First-principles data

Calculations on a (010)-oriented GeSi5 surface (Imm2, no. 44) (5.8 Å film, hydrogen-capped) with PBE0@PBE yield a valence band maximum below the vacuum level of 5.42 eV.
Calculations on a (0001)-oriented hexagonal Lu2O3 surface (5.7 Å film) with DFT (PBEsol) yield a valence band maximum below the vacuum level of 6.44 eV.
Calculations on a sheet of SnSSe (C2/m) (1 layer) with PBE+D3(BJ) yield a valence band maximum below the vacuum level of 6.12 eV.
Calculations on a 2D sheet of ZrSn2PtSe8 (P2/m, no. 10) (1 layer) with r2SCAN+D3(BJ) yield a valence band maximum below the vacuum level of 6.09 eV.
Calculations on substitutional Te on the S site (Te_S) in a sheet of GaS (1 in 18) with hybrid DFT (HSE06) (remark: doubtful) yield a valence band maximum below the vacuum level of 6.53 eV.
Calculations on the (001) surface of rutile GeO2 (P42/mnm) (7.2 Å film) with PBEsol+D3(BJ) yield a valence band maximum below the vacuum level of 6.95 eV.
With PBE0@PBE, we obtain for the (010) surface of HfSiO4 (Cmmm) (13.0 Å film) a valence band maximum below the vacuum level of 8.93 eV.
Calculations on a (11-20)-oriented InBP2 surface (R3m, no. 160) (5.4 Å film) with DFT (PBEsol) yield a valence band maximum below the vacuum level of 4.29 eV.
With DFT-LDA, we obtain for a 2D sheet of BiSbSe3 (R3m, no. 160) (1 layer) a valence band maximum below the vacuum level of 5.73 eV.
With HSE06@PBE, we obtain for a (110)-oriented antifluorite Na2S surface (Fm-3m, no. 225) (11.6 Å film) a valence band maximum below the vacuum level of 5.28 eV.
With DFT-LDA, we obtain for a 2D sheet of HfSSe (P3m1, no. 156) (1 layer) (remark: doubtful) a valence band maximum below the vacuum level of 5.97 eV.
Calculations on a 2D sheet of InSbSeTe2 (R3m, no. 160) (1 layer) with DFT (PBEsol) (remark: doubtful) yield a valence band maximum below the vacuum level of 4.92 eV.